Relaxed structures from a DFT study of these cases:
- the reaction C5H9O2* → C5H9O* + O* at a full inhibitor layer of pivalic acid (bound by tBuCOOH → C5H9O2* + ½ H2; 3.4 per nm²) on bare Cu(111)
- the reaction C5H9O2* → C4H9* + CO2 at a full inhibitor layer of pivalic acid (bound by tBuCOOH → C5H9O2* + ½ H2; 3.4 per nm²) on bare Cu(111)

They can include metastable forms and reference structures, such as a clean host or a free molecule. Learned potentials proposed many of the starting structures, and made any amorphous part.

A slab (C24Cu108H45O8), relaxed in r2SCAN+rVV10 with the first 54 atoms held:
185
Lattice="13.0813 0 0 -6.5407 11.3288 0 0 0 27.5" pbc="T T F"
Cu 2.907 0 6
Cu 7.267 0 6
Cu 11.628 0 6
Cu 0.727 1.259 6
Cu 5.087 1.259 6
Cu 9.448 1.259 6
Cu -1.454 2.518 6
Cu 2.907 2.518 6
Cu 7.267 2.518 6
Cu 0.727 3.776 6
Cu 5.087 3.776 6
Cu 9.448 3.776 6
Cu -1.454 5.035 6
Cu 2.907 5.035 6
Cu 7.267 5.035 6
Cu -3.634 6.294 6
Cu 0.727 6.294 6
Cu 5.087 6.294 6
Cu -1.454 7.553 6
Cu 2.907 7.553 6
Cu 7.267 7.553 6
Cu -3.634 8.811 6
Cu 0.727 8.811 6
Cu 5.087 8.811 6
Cu -5.814 10.07 6
Cu -1.453 10.07 6
Cu 2.907 10.07 6
Cu 1.454 0 8.055
Cu 5.814 0 8.055
Cu 10.174 0 8.055
Cu -0.727 1.259 8.055
Cu 3.634 1.259 8.055
Cu 7.994 1.259 8.055
Cu 1.454 2.518 8.055
Cu 5.814 2.518 8.055
Cu 10.174 2.518 8.055
Cu -0.727 3.776 8.055
Cu 3.634 3.776 8.055
Cu 7.994 3.776 8.055
Cu -2.907 5.035 8.055
Cu 1.454 5.035 8.055
Cu 5.814 5.035 8.055
Cu -0.727 6.294 8.055
Cu 3.634 6.294 8.055
Cu 7.994 6.294 8.055
Cu -2.907 7.553 8.055
Cu 1.454 7.553 8.055
Cu 5.814 7.553 8.055
Cu -5.087 8.811 8.055
Cu -0.727 8.811 8.055
Cu 3.634 8.811 8.055
Cu -2.907 10.07 8.055
Cu 1.454 10.07 8.055
Cu 5.814 10.07 8.055
Cu -0.001 0.001 10.102
Cu 2.173 1.257 10.118
Cu 6.54 1.264 10.106
Cu 10.889 1.257 10.076
Cu -0.002 2.492 10.096
Cu 8.696 2.508 10.113
Cu 2.181 3.745 10.104
Cu 6.526 3.746 10.134
Cu -2.173 3.788 10.105
Cu -0.022 5.021 10.088
Cu 8.715 5.02 10.077
Cu -2.176 6.27 10.1
Cu 2.173 6.27 10.079
Cu 6.523 6.297 10.135
Cu -0.001 7.549 10.105
Cu 4.355 7.521 10.084
Cu 8.695 7.535 10.117
Cu -2.175 8.809 10.112
Cu 2.152 8.799 10.108
Cu 6.543 8.783 10.094
Cu -0.02 10.043 10.131
Cu -4.367 10.057 10.076
Cu 4.349 10.057 10.059
Cu -2.17 11.302 10.11
Cu 2.166 11.316 10.075
Cu 4.34 2.523 10.151
Cu 4.391 5.016 10.15
Cu 5.048 8.843 12.037
Cu 5.088 1.222 12.091
Cu 9.461 1.223 12.108
Cu 11.587 2.496 12.088
Cu 0.701 3.762 12.076
Cu 9.453 3.771 12.095
Cu 2.877 5.016 12.083
Cu 7.304 5.035 12.081
Cu 0.728 6.257 12.093
Cu 9.449 6.269 12.102
Cu -1.473 7.52 12.091
Cu 2.892 7.527 12.084
Cu -3.635 8.796 12.098
Cu 2.899 10.061 12.101
Cu 7.265 10.056 12.087
Cu -3.646 11.281 12.077
Cu 0.749 11.31 12.08
Cu 5.046 11.303 12.094
Cu 0.667 1.23 12.183
Cu 2.885 2.494 12.225
Cu 7.296 2.464 12.235
Cu 5.102 3.754 12.249
Cu 5.071 6.289 12.204
Cu 0.731 8.763 12.213
Cu -1.426 5.021 12.332
Cu 7.284 7.551 12.25
Cu -1.468 10.051 12.266
O 0.695 1.306 14.142
O 4.857 6.902 14.084
O 2.724 2.261 14.18
O 7.311 2.624 14.208
O 5.449 3.871 14.193
O 6.829 7.96 14.16
O 0.637 8.81 14.176
O -1.177 10.126 14.244
C -1.215 5.068 14.374
H 0.695 6.139 14.542
H -1.183 2.894 14.621
H 10.263 3.571 14.556
H 0.86 4.368 14.558
H -3.063 6.25 14.564
H -1.576 7.212 14.6
C 5.684 7.686 14.633
C 1.745 1.694 14.738
H 4.299 9.996 14.706
C 6.477 3.407 14.758
C -0.181 9.566 14.782
C -1.796 3.759 14.899
C 0.221 5.203 14.867
C -2.02 6.254 14.895
H 6 10.317 15.06
H 7.446 5.833 15.275
H 8.737 4.629 15.396
C 5.079 9.9 15.471
H 7.84 0.271 15.613
H 3.148 7.977 15.635
H -3.452 10.969 15.652
H 2.246 10.11 15.754
H -5.175 10.602 15.782
C 7.861 5.036 15.896
C 5.249 8.431 15.896
H -1.827 3.791 16.003
H 0.224 5.221 15.971
H -2.031 6.228 15.999
C 1.852 1.347 16.219
C 6.834 3.923 16.158
H 5.096 5.202 16.221
C 0.145 9.86 16.248
C 1.44 10.688 16.201
C -4.361 11.174 16.224
H 4.776 10.498 16.334
H 5.365 0.246 16.369
H -0.295 1.089 16.443
H 3.916 1.973 16.356
C 3.912 7.911 16.411
H 8.381 2.44 16.52
H 1.116 7.928 16.512
H 7.308 8.596 16.579
H 3.977 6.871 16.731
H 2.76 3.211 16.837
H 8.181 5.474 16.845
C 0.527 1.606 16.935
C 2.973 2.14 16.873
C 5.622 4.504 16.871
C -0.961 10.659 16.919
H 0.298 2.673 16.957
C 7.487 2.833 17.004
C 6.331 8.317 16.973
C 0.369 8.548 17.003
H -1.881 10.078 16.979
H -0.56 7.978 17.073
H 6.8 2.003 17.181
H 4.925 3.724 17.167
H 1.731 10.977 17.214
H 3.592 8.513 17.265
H -4.21 10.832 17.251
H 6.391 7.297 17.354
H 5.947 5.025 17.776
H 6.087 8.979 17.808
H 3.082 1.841 17.919
H -0.657 10.923 17.936
H 0.597 1.253 17.967
H 7.77 3.251 17.973
H 0.708 8.765 18.019
